Calculated properties

Q: What does MS0 give for ordered BiAsSe2Te0.75S0.25 (space group Pm) (remark: doubtful: it includes the strain energy of another functional's geometry)?
A: The energy of mixing from BiAsSe2Te and BiAsSe2S in the R-3m structure is 4.246 meV/atom.

Task: estimate the MS0 result for ordered BiAsSe2Te0.25S0.75 (space group Pm) (remark: doubtful: it includes the strain energy of another functional's geometry).
Answer: energy of mixing from BiAsSe2Te and BiAsSe2S in the R-3m structure 6.925 meV/atom